* gaseous Mo(C6H6)(CO), name: (benzene)(carbonyl)molybdenum: binary-encounter-Bethe (BEB) theory on G0W0 levels//ωB97X-D3(BJ) (remark: not checked against measurements) maximum total electron-impact ionization cross section 25.9 Å², electron energy at the ionization cross section maximum 69 eV